Computed values

crystal	space group	case	functional	remark	result
rhombohedral potassium hexafluoroiridate(V)	R-3	(11-20) surface plane, F termination above F, F and KIr, from the bulk band edges	r2SCAN meta-GGA	-	E_vac − E_VBM 7.49 eV
monoclinic TlBr2F	C2/m	-	HSE06 hybrid DFT	-	calculated bandgap in the monolayer limit 3.04 eV
(1 1 0) cubic Li6O(PO4)Br surface	F-43m	2 Li termination above O	r2SCAN meta-GGA	-	outward displacement of the outermost Li atoms relative to the slab centre -0.30 Å
diamond (carbon)	-	substitutional P next to substitutional Al	r2SCAN meta-GGA	-	metastable (−1/−2) CTL above the VBM 3.90 eV
tetragonal MgCdSi2As4	I-4	missing As atom	r2SCAN with HSE06 band edges	-	number of unpaired electrons (q = +3) 0.00; number of unpaired electrons (q = +2) 1; number of unpaired electrons (q = +1) 0.00; number of unpaired electrons (q = 0) 1; number of unpaired electrons (q = -1) 0.00; number of unpaired electrons (q = -2) 1
Ba2TiS4	Pnma	Ho on Ba's site, site 4c at 0.02 0.25 0.17	r2SCAN+rVV10 with HSE06 band edges	further charges may be stable; 4f levels left out	(+1/0) CTL above the VBM 2.48 eV; (+1/0) CTL below the CBM 0.48 eV
triclinic HoTe2O5Cl	P-1	-	r2SCAN+rVV10	-	center-to-center distance between adjacent layers in the bulk 9.78 Å; distance of closest approach between atoms of different layers 3.35 Å
monoclinic Sr3CaHf4O12	Pm	Eu at the Ca position, at the allowed chemical potentials that minimize its formation energy	r2SCAN with HSE06 band edges	Its formation energy is below zero at every Fermi level, so either the crystal takes up this defect in bulk, or a competing phase that would limit it isn't listed	defect formation energy of the +1 charge state for E_F at the valence band edge -3.23 eV; defect formation energy of the 0 charge state for E_F at the valence band edge -0.18 eV